Calculated properties

According to r2SCAN, PbGeO2 (space group Cm) has a theoretical smallest direct gap of 1.888 eV.